First-principles data

zinc-blende ZnS (No. 216), H_i center, charge +1, C3v symmetry, local vibrational mode: the highest of 4 found about its light atoms, mainly a stretch of S-H
functional: r²SCAN
1D anharmonic fundamental frequency along this mode: 2529 cm⁻¹
first overtone ν_02 (anharmonic): 4949 cm⁻¹
anharmonic fundamental ν_01 after H → D isotopic substitution: 1837 cm⁻¹
hydrogen-to-deuterium ratio of anharmonic vibrational wavenumbers: 1.376
anharmonic frequency shift relative to the harmonic value: -4.4 %

indium phosphide (InP), P_In–H_i complex, charge +1, C3v symmetry, local vibrational mode: the highest of 9 found about its light atoms, mainly a stretch of P-H
functional: r²SCAN
remark: further local modes may be missing
1D anharmonic fundamental frequency along this mode: 2240 cm⁻¹
first overtone ν_02 (anharmonic): 4388 cm⁻¹
anharmonic fundamental ν_01 after H → D isotopic substitution: 1626 cm⁻¹
hydrogen-to-deuterium ratio of anharmonic vibrational wavenumbers: 1.378
anharmonic frequency shift relative to the harmonic value: -4.1 %